anti-CdCl2-type Y2C(11-20) slab, film thickness 3.6 Å / PET-OMAD-S (machine-learned potential) / E_surf: 1.00 J m-2
NbMn (space group R-3m), (10-10) surface, 3.5 Å film / PET-OMat-S (machine-learned potential) / E_surf: 1.79 J m-2
hcp Cd(0001) slab, film thickness 15.9 Å / SCAN (remark: doubtful: it includes the strain energy of another functional's geometry) / E_surf: 0.26 J m-2 [measured: Cd (phase not stated): mean surface energy 0.67 J/m² (573 K)]
Hf2CoCuGe2(11-20) slab (space group R3m), film thickness 8.2 Å / PBEsol / E_surf: 2.27 J m-2